- (001)-oriented NaHF2 surface [Pnnm], 6.9 Å film: DFT (PBEsol) electron affinity χ 1.6 eV
- Sc3HfPd4 [R-3m], (11-20) surface, 11.6 Å film: HISS (remark: doubtful: it includes the strain energy of another functional's geometry) γ_surf 1.4 J m⁻²
- rock-salt PbTe [Fm-3m], Mo substituting for Pb, 1 in 16: optB88-vdW+U (remark: doubtful: the moment doesn't fit the electron count, so bands are partly filled on this k-mesh) net spin magnetic moment per cell 3.799 μB, maximum local spin moment 2.878 μB
- K2AlF6 (potassium aluminum fluoride) [P-3m1]: DFT (PBEsol) (remark: doubtful: a missing or small moment may come from starting with too little spin, or none) mean density of states in a window of roughly ±0.2 eV centred on EF 1.422 states/eV per atom
- CuAu-type CuInS2, Na replacing In (Na_In), 1 in 8: MACE-MPA-0 (machine-learned potential) substitution energy E_sub -0.1 eV
- Zr2Pt3Se10 [P-3m1]: rVV10 mean density of states in a window of roughly ±0.4 eV centred on EF 0.209 states/eV per atom
- Hf3TaMn4 [P4/mmm], (110) surface, 10.9 Å film: DFT-LDA E_vac − EF 4.2 eV
- InGaTe3 [P21/c], (001) surface, 16.6 Å film: HSE06 hybrid DFT γ_surf 0.3 J m⁻²
- AgInHfS4 (silver indium hafnium sulfide) [Imma], Cd replacing In (Cd_In), 1 in 4: HSE06 hybrid DFT substitution energy E_sub 1.4 eV
- monoclinic EuI2, S replacing I (S_I) (4-fold site), 1 in 16: DFT (PBEsol) length of lattice vector a 7.396 angstrom, lattice parameter b 7.979 angstrom, unit cell dimension c 7.662 angstrom, avg. dopant–NN distance (4 neighbors) 2.880 angstrom, volume change per atom -3.411 %
- SiN2 [Pa-3], Ge replacing Si (Ge_Si), 1 in 8: HSE06 hybrid DFT computed largest eigenvalue gap in the neighborhood of the Fermi level 5.977 eV, computed HOMO-LUMO energy gap ΔEHL 5.977 eV
- KNa2AsI6 [R3]: DD-r2SCANH computed largest eigenvalue gap in the neighborhood of the Fermi level 4.192 eV, computed HOMO-LUMO energy gap ΔEHL 4.192 eV